Computed values

Compound, Space group, Case, Functional, Remark, Result
MgY2Rh3, P-3m1, "(10-10) surface plane, 4.0 Å slab", DFT-HSE06, -, theoretical band gap 0.0 eV
strontium stannate (SrSnO3), R-3c, "(11-20) surface plane, 11.5 Å slab", HISS, -, electron affinity (EA) 4.0 eV
stibnite antimony trisulfide, -, "silicon replacing antimony (3-fold site), substituted fraction x = 1/16", r2SCAN+D3(BJ), -, lattice constant a 11.46 angstrom; b-axis length 3.821 angstrom; c 11.20 angstrom; average of the 3 shortest interatomic distances from the doping site 2.158 angstrom; lattice volume change on a per-atom basis -0.245 %
Ca2Pd2AsP, Cm, -, DFT-PBEsol, -, volume 20 Å³/atom
NaCrSe2, R3m, "(11-20) surface plane, 5.6 Å slab", HSE03, -, magnetization M 0.8 μB per atom
Sn4Cd2Te3S3, Amm2, -, optB86b-vdW, doubtful: it includes the strain energy of another functional's geometry, Sn2CdS3–Sn2CdTe3 mixing energy (I4/mmm endmembers as reference) 62.15 meV/atom
SrScAs, P4/nmm, "neutral scandium-on-arsenic antisite, 48-atom cell, μi = μi(pure element)", TM, doubtful: it includes the strain energy of another functional's geometry, formation energy E_f 5.0 eV
Zr4NiP, P4/mcc, "(1 0 1) surface plane, 6.1 Å slab", DFT-HSE06, doubtful: it includes the strain energy of another functional's geometry, surface energy γ 1.8 J/m2
Hf3Pt2PdZnIn2, -, "(010) film, film thickness ca. 13 Å, Miller–Bravais indices {10-10} in the hexagonal parent, Cd substitution at the outermost In positions", DFT-r2SCAN, -, DOS within ~0.2 eV of EF 0.695 states/eV per atom
Pb2SnS2Te, P-3m1, "(11-20) surface plane, 4.3 Å slab", DFT-PBEsol, -, surface energy γ 0.2 J/m2
YPt2Ge2, Cmme, "zinc replacing germanium (4-fold site), substituted fraction x = 1/12", PET-MAD-S 1.6 (machine-learned potential), -, substitution energy -0.2 eV
calcium metaniobate (CaNb2O6), C2/m, -, MACE-MPA-0 (machine-learned potential), -, lowest optical-branch frequency at the BZ center (negative for an imaginary mode) 123.8 cm-1